First-principles data

- gas-phase formation of Al(C2H5)(CH3)Cl and Al(C2H5)2(CH3) from Al(CH3)2Cl and Al(C2H5)3 via ligand exchange: ωB97M-V//ωB97X-D3(BJ) (remark: not checked against measurements; no saddle was found, and the real rate may be far lower) log10 of an upper bound on the reaction probability per collision (100 °C, high-pressure limit) -0.1, log10 of an upper bound on the reaction probability per collision (200 °C, high-pressure limit) -0.1, log10 of an upper bound on the reaction probability per collision (300 °C, high-pressure limit) -0.1, log10 of an upper bound on the reaction probability per collision (400 °C, high-pressure limit) -0.1